Simulation summary

monoclinic In2CuAuO4 [C2/m], (010) slab, t_film = 6.6 Å by PET-OMat-S+D3(BJ) (machine-learned potential) → γ_surf 1.09 J/m2
chalcopyrite GaCuSe2, (110) slab, t_film = 4.0 Å by PBE → γ_surf 0.26 J/m2
epsilon-FeSi by HSE06 → calculated E_gap 1.51 eV; vs experimental value: band gap 0.04 eV (approximate value, correlation-induced gap)
orthorhombic Al2ScLaO6 [Imm2], neutral Sc vacancy (VSc), calculated in a cell of 40 atoms by r²SCAN → total spin moment per cell 3 μB, largest on-site spin moment 0.455 μB
MgCd3Zn4O8 [P3m1], neutral Cd vacancy, 32-atom cell by PBEsol → average outward displacement of the defect's nearest neighbors 0.061 Å, maximum change in position of a host atom 0.174 Å
monoclinic GaIn4As2Sb3 [Cm], neutral In vacancy (VIn) (next to 1 As and 3 Sb), 30-atom supercell, referenced to the pure elements by LDA (remark: doubtful: it includes the strain energy of another functional's geometry) → formation energy E_f 2.25 eV
cubic NiLi6Cl8 [Fm-3m], Li-site Zn (ZnLi), 16.7% Zn doping by PBE → total spin moment per cell 1 μB, largest on-site spin moment 0.867 μB
Mg2Zn3Te5 [R3m], (010) surface, 4.4 Å film by PBEsol → mean nearest-neighbour distance 2.604 Å, distance between the top and bottom atomic planes of the slab 2.896 Å, smallest interatomic separation 2.552 Å
monoclinic NbTaLa2O8 [C2] by r²SCAN → V/N 13.8 A^3/atom
monoclinic NbTaAl2O8 [P2] by PBEsol (remark: doubtful) → mh* (harmonic average over directions) 1.765 m₀
trigonal Hf2CrCN2 [P3m1], neutral C-on-N antisite defect (CN) (next to 6 Hf), calculated in a cell of 24 atoms by PBEsol → DOS within ~0.4 eV of EF 0.260 states/eV per atom, spin polarisation of the electronic states near the Fermi level 0.56 %, total spin moment per cell 8.925 μB, largest on-site spin moment 1.916 μB
rhombohedral Al3InO6 [R3] by GW (G0W0@PBE) → calculated E_gap 5.83 eV
SnSiGe2 [R3m], (11-20) surface, 4.1 Å film, hydrogen-capped by PET-OMat-S (machine-learned potential) → E_surf with the bulk solid and H2 molecules as reference states 0.175 J/m2
orthorhombic Al2LiNaSe4 [C222_1], (100) slab, t_film = 9.1 Å by PBEsol → γ_surf 0.93 J/m2
Mg2CaSb2, film, in (0001) orientation,, thickness ≈ 8 Å by HSE06@PBE → calculated E_gap 2.26 eV
orthorhombic FeW2B2 [Immm] by PBE → a-axis length 3.170 Å, unit-cell parameter b 4.589 Å, lattice constant c 7.139 Å, theoretical density 14.24 g/cm³, mean nearest-neighbour distance 2.104 Å, smallest interatomic separation 1.874 Å